We ran DFT-r2SCAN on CuGaSn intermetallic [R-3m] and found that its theoretical SOC-corrected band gap is 0.00 eV.